[r²SCAN on r²SCAN+rVV10 geometries] β-Si₃N₄(0001) surface with 6.0 NH₂ and 6.0 NH groups per nm², surface N atom (bonded to H and Si, and to Hf of the adsorbate; accepting an H bond from N; 0.1 Å above the adsorbate-free surface's top heavy atom) beside the adsorbed product of the step N-Hf(NMe2)3* + N2H4 → N-Hf(NMe2)2(NHNH2)* + HNMe2 (earlier: Hf(NMe2)4 binds at N-H and loses NMe2 as HNMe2), areal coverage of 0.67 per square nanometer (remark: the product may have lower forms): net Bader charge of the nitrogen atom in the ground state = -1.80 e, Bader charge on N in the core-hole state, including the charge of the hole = -1.48 e